With HISS, we obtain for the (Zn_Si + Zn_Si) complex in c-Si (M_tot = 1 μ_B at q = -1, M_tot = 0 μ_B at q = -2) (remark: such values missed their lab check) a free-to-bound emission linewidth at 0 K (electron capture in charge state -1) of 0.10 eV and a full width at half maximum of the emission band at 0 K for hole capture at charge -2 of 0.07 eV.